We ran DFT (r2SCAN) on Li2HfMoO4 [I-4m2] and found that its G-modulus is 83 GPa and its E is 213 GPa.
When wurtzite CdS [P63mc] is calculated with HSEsol, the theoretical band gap is 2.12 eV. Measurements on CdS (P63mc) find a band gap of 2.4 eV (bulk).
We ran r²SCAN linear response, mean field on CsRbPd2F6 [Fm-3m] (transition: Néel) and found that its Néel temperature in the mean-field approximation (linear response) is 1056 K.
We ran r²SCAN+D3 on Na2(OH)2·H2O [Amm2] and found that its D_calc is 2.08 g/cm3 and its E_compound − E_competing phases is 51 meV per atom.
When Ti2PTe2 [R-3m] is calculated with r²SCAN+rVV10, the E_form is -1.04 eV per atom.
We ran DFT (r2SCAN) on MnZnAs [P21/m] and found that its E_form is -0.24 eV per atom.
When Na3MnThCl9 [C2/m] is calculated with r²SCAN+U+rVV10 (remark: the magnetic order is undecided), the largest local moment is 4.52 μB, the μ_0M_s is 0.16 T and the energetic preference for ferromagnetism over the lowest-lying alternative ordering is 0.0 meV per magnetic atom.
We ran DFT (r2SCAN) on Ca3Fe2O5Cl2 [Fmm2] and found that its cell volume per atom is 14.4 Å^3/atom.